DFT results

- GaMnGe (I4/mmm), neutral $\mathrm{V_{Ga}}$, 30-atom simulation cell, with respect to the elemental phases: MACE-MPA-0 (machine-learned potential) formation energy E$_f$ 1.5 eV